Calculated properties

formula, space group, case, functional, ΔH_mix [meV/atom], Ω (regular solution model) [eV per shared site], density [g/cm^3], "deviation from Vegard's law, (V − V_Vegard)/V_Vegard [%]"
Zn0.75Mg0.25Te, P63mc, statistically disordered mixed crystal, r²SCAN+rVV10, 12.5, 0.134, 5.16, 0.0
Ga0.5In0.5Se, P63/mmc, statistically disordered mixed crystal, r²SCAN+rVV10, 13.9, 0.111, 5.25, 0.3